Computed values

Hf4TeSe3 (space group C2), +1.6% biaxial strain in the (010) plane / PBEsol / mean atomic volume: 20 Å3/atom